Calculated properties

[r2SCAN+rVV10] GeAs4Se8 (F-43m), (210) surface: γ_surf = 0.3 J/m²